Calculated properties

| Formula | Space group | System | Theory | Remark | Result |
|---|---|---|---|---|---|
| (110) Al4RhRu3 surface | P4/mmm | 10.5 Å film | HSE06 | doubtful: it includes the strain energy of another functional's geometry | E_surf 2.49 J m-2 |
| (10-10) Rh5W surface | P-62m | 8.1 Å film | MACE-MPA-0 (machine-learned potential) | - | E_surf 2.54 J m-2 |
| O10Sn3Zn2Zr | Cm | - | SevenNet-0 (machine-learned potential) | - | cell volume per atom 13.8 A^3/atom |
| Br12NiSc7 | R-3 | neutral bromine vacancy (V_Br) (site 2 of 2), 40-atom cell | HSE06 | - | computed largest energy gap near the Fermi level 0.998 eV; computed gap between the highest occupied and lowest unoccupied levels 0.998 eV; total magnetization of the cell 3 μB; largest atomic spin magnetic moment 0.744 μB |
| Ag2Br2SSr2Te | Imma | - | BEEF-vdW | - | electron effective mass m* 0.23 m0 |
| CrIr5V4 | P4/mmm | - | HSE06 | doubtful: it includes the strain energy of another functional's geometry | ΔH_f -0.38 eV/atom |
| MgLaZn2In | I-4m2 | - | PBEsol | - | elastic stiffness c33 100.5 GPa; elastic stiffness c44 46.94 GPa; ν_H 0.249; speed of sound (longitudinal, polycrystalline) 4.329 km s⁻¹; S-wave velocity of the polycrystalline material 2.503 km s⁻¹; Debye temperature Θ_D from the average sound velocity 295.9 K |
| (101) AgZr5 surface | P4/mmm | 12.2 Å film | v2-sregTM | - | work function φ 3.49 eV |
| CaNi8 | I4/mmm | - | r²SCAN | - | DOS near E_F (about ±0.4 eV) 1.100 states/eV per atom; electron spin polarization in an energy window around E_F -73.47 %; largest atomic spin magnetic moment 0.699 μB |
| (10-10) NiRu5 surface | R32 | 4.0 Å film | HSE06 | - | DOS near E_F (about ±0.2 eV) 0.720 states/eV per atom |
| YAgS2 | C2/m | - | LDA | - | computed electronic band gap 1.88 eV |
| (010) BiClMnS2 surface | Pnma | 3.8 Å film | HSE06 | not the ground state | largest atomic spin magnetic moment 4.483 μB |
| stannite-type Cu2SiTe4Zn | - | gallium dopant on a copper site (Ga_Cu), 1 in 8 | r²SCAN | doubtful | substitution energy 1.56 eV |
| FeNa2Se2 | Ibam | neutral sodium vacancy (V_Na), 30-atom cell | vdW-DF2 | not the ground state | total magnetization of the cell 23.01 μB; largest atomic spin magnetic moment 3.327 μB |
| Hf5Se4Te4 | C2/m | - | r²SCAN | - | DOS near E_F (about ±0.4 eV) 0.403 states/eV per atom; energy of mixing ΔE_mix (reference states: Hf5Te8 and Hf5Se8, both in space group C2/m) 24.80 meV/atom |
| AlBiO3 | C2/m | - | revTPSS | doubtful: it includes the strain energy of another functional's geometry | ΔH_f -2.12 eV/atom |
| Te4Ti5 | I4/m | - | HSE06 | - | DOS near E_F (about ±0.4 eV) 0.590 states/eV per atom |
| C4V3Zr | R-3m | - | r²SCAN | - | cell parameter a 3.041 Å; cell length c 29.60 Å; calculated density 6.139 g/cm3; average nearest-neighbor distance ⟨d_NN⟩ 2.126 Å; smallest interatomic separation 2.104 Å |
| Mo5Ta4 | I4/mmm | - | r²SCAN+SOC | - | cell volume per atom 16.6 A^3/atom |
| Co2LaPSi | I4mm | - | HSE03 | - | largest atomic spin magnetic moment 1.160 μB |
| Al3CuLa2 | P6_3/mmc | neutral interstitial aluminum (Al_i), 36-atom cell, from the pure elements | PBEsol | - | defect formation energy 1.65 eV |
| Nb4RhPt3 | P4/mmm | - | PBEsol | - | elastic stiffness c33 443.9 GPa; elastic stiffness c44 155.4 GPa; ν_H 0.297; speed of sound (longitudinal, polycrystalline) 5.422 km s⁻¹; S-wave velocity of the polycrystalline material 2.914 km s⁻¹; Debye temperature Θ_D from the average sound velocity 386.7 K |
| MgMoRh2 | P4/mmm | - | r²SCAN | - | DOS near E_F (about ±0.4 eV) 0.627 states/eV per atom |
| Al2N3Sc | P-6m2 | mercury dopant on an aluminum site (Hg_Al) (site 1 of 3), 1 in 12 | r²SCAN+rVV10 | - | total magnetization of the cell 1 μB; largest atomic spin magnetic moment 0.182 μB |
| hcp Ni | P63/mmc | Si substituting for Ni, 1 in 36 | PBEsol | - | DOS near E_F (about ±0.4 eV) 1.573 states/eV per atom; electron spin polarization in an energy window around E_F -63.89 %; largest atomic spin magnetic moment 0.687 μB |
| Fe4GaGe3 | R3 | neutral boron interstitial (B_i), 32-atom cell, from the pure elements | PBEsol | - | defect formation energy 1.59 eV |
| (100) AgHfZr surface | P4/nmm | 4.6 Å film | r²SCAN | - | E_surf 1.76 J m-2 |
| Pb8Te | I4/mmm | (001) surface, 5.0 Å film | HSE06 | doubtful | DOS near E_F (about ±0.2 eV) 0.163 states/eV per atom |
| KNa2Au3P2 | R-3m | - | r²SCAN | - | directionally averaged hole effective mass (harmonic mean) 0.259 m0; Voigt–Reuss–Hill shear modulus 12.06 GPa; VRH-averaged elastic modulus E 32.40 GPa; elastic stiffness c11 45.11 GPa; elastic stiffness c12 27.04 GPa; elastic stiffness c13 24.97 GPa |
| Ti6IrGe2 | P-62m | neutral O interstitial, 27-atom cell | LDA | - | DOS near E_F (about ±0.4 eV) 0.948 states/eV per atom |
| (10-11) ilmenite-type O3SnZn surface | - | 17.5 Å film | vdW-DF-C09 | - | ionisation energy 6.69 eV |
| Al2Ni2Y | I4/mmm | neutral interstitial aluminum (Al_i), 30-atom cell, from the pure elements | PET-OMat-S (machine-learned potential) | - | defect formation energy 1.97 eV |